Simulation summary

According to r2SCAN meta-GGA, the niobium nickel arsenide NbNiAs (Pnma) has a C11 of 301 GPa, a C12 of 163 GPa, a C13 of 129 GPa, a C22 of 307 GPa, a C23 of 171 GPa and a C33 of 285 GPa.
According to r2SCAN meta-GGA, the strontium platinum tin germanide SrPtSnGe2 (I4mm) has a C11 of 114 GPa, a C12 of 65.8 GPa, a C13 of 65.9 GPa, a C33 of 121 GPa, a C44 of 29.3 GPa and a C66 of 29.1 GPa.
According to r2SCAN meta-GGA, ordered Ta0.5Nb0.5RhSn (Pm) has a C11 of 275 GPa, a C12 of 120 GPa, a C13 of 130 GPa, a C22 of 275 GPa, a C23 of 130 GPa and a C33 of 265 GPa.
At the r2SCAN+U level, the thallium vanadium fluoride Tl3VF6 (R-3m) shows a C11 of 47.0 GPa, a C12 of 21.8 GPa, a C13 of 18.8 GPa, a C33 of 39.7 GPa, a C44 of 11.1 GPa and a C14 of -4.9 GPa.
At the r2SCAN meta-GGA level, intermetallic Sc3MnPd12 (P4/mmm) shows a C11 of 199 GPa, a C12 of 139 GPa, a C13 of 139 GPa, a C33 of 199 GPa, a C44 of 86.9 GPa and a C66 of 87.0 GPa.
At the r2SCAN meta-GGA level, Ca3Ni4Si4 (I-43m) shows a C11 of 186 GPa, a C12 of 63.2 GPa and a C44 of 50.8 GPa.
At the r2SCAN meta-GGA level, TbNiAl2 (Cmcm) shows a C44 of 65.4 GPa, a C55 of 103 GPa and a C66 of 53.9 GPa.
According to r2SCAN+rVV10, SiNF (Pmn21) has a C11 of 416 GPa, a C12 of 17.5 GPa, a C13 of 97.4 GPa, a C22 of 50.8 GPa, a C23 of 30.0 GPa and a C33 of 286 GPa.
At the r2SCAN meta-GGA level, intermetallic W3Al8 (C2/m) shows a C11 of 341 GPa, a C12 of 94.7 GPa, a C13 of 66.0 GPa, a C22 of 286 GPa, a C23 of 119 GPa and a C33 of 290 GPa.
According to r2SCAN meta-GGA, intermetallic Sc2Zn6Sn3 (P-62m) has a C11 of 106 GPa, a C12 of 70.8 GPa, a C13 of 45.5 GPa, a C33 of 140 GPa and a C44 of 31.2 GPa.
According to r2SCAN meta-GGA, Zn2Ge3O8 (C2/m) has a C11 of 246 GPa, a C12 of 74.2 GPa, a C13 of 114 GPa, a C22 of 381 GPa, a C23 of 125 GPa and a C33 of 329 GPa.
At the r2SCAN meta-GGA level, HfZrTiNi2Pd2As4 (Pm) shows a C44 of 70.3 GPa, a C55 of 47.4 GPa, a C66 of 72.2 GPa, a C15 of 4.7 GPa, a C25 of 0.5 GPa and a C35 of 4.5 GPa.